Simulation summary

According to r2SCAN, a random solid solution of BixEu1−xVO4 (x = 0.5) in I4_1/amd has a V/N of 14.1 Å³ per atom. At the r2SCAN level, monoclinic Bi2GaO5 in C2/c shows a V/N of 15.5 Å³ per atom. At the r2SCAN level, a random solid solution of SrxBa1−xO2 (x = 0.629) in I4/mmm shows a V/N of 15.2 Å³ per atom. According to r2SCAN, orthorhombic BaAu3In3 in Pmmn has a V/N of 24.3 Å³ per atom. At the r²SCAN+rVV10 level, a random solid solution of SnxRh1−xS (x = 0.625) in Pnma shows a V/N of 20.1 Å³ per atom. At the r2SCAN level, ZnMn2S4 in Fd-3m shows a V/N of 18.5 Å³ per atom. According to r²SCAN+rVV10, Na3NdSc2Te6 in C2/m has a V/N of 29.9 Å³ per atom. According to r2SCAN, a random solid solution of RuxNi1−xSi (x = 0.75) in P2_13 (remark: Its Ni was calculated without spin, though such an ion may have a moment. In our three tests the state with spin was the lower, so these values may be a wrong state's) has a V/N of 12.5 Å³ per atom. At the r²SCAN+U+rVV10 level, triclinic LiVI4 in P-1 shows a V/N of 32.0 Å³ per atom. At the r²SCAN+rVV10 level, Sb3SI4Cl3 in P3m1 shows a V/N of 35.5 Å³ per atom. According to r2SCAN, a random solid solution of LaYxPd1−xO3 (x = 0.5) in Pnma has a V/N of 14.2 Å³ per atom. According to r²SCAN+rVV10, tetragonal CaYRh in I4mm has a V/N of 25.7 Å³ per atom.